First-principles data

Formula; Space group; Functional; Remark; Energy of mixing from Cs2AgPbCl6 and Cs2AgPbBr6 in the I4/m structure [meV/atom]
orthorhombic Cs2AgPbBr3Cl3; Fmm2; DFT-PBEsol; doubtful: the cell and its end members may not have kept one structure; 4.099